Computed values

tetragonal Fe4Pd3Pt (I4/mmm) / PET-OMat-S (machine-learned potential) / elastic modulus C44: 163.8 GPa / Hill-averaged Poisson ratio: 0.058 / polycrystalline longitudinal elastic wave velocity vl: 4.688 km s⁻¹ / polycrystalline shear wave velocity: 3.211 km s⁻¹ / Debye temperature ΘD from the average sound velocity: 442.7 K
tetragonal Ni9Pt2Ge (P4/mmm) / BEEF-vdW / calculated energy gap: 0.00 eV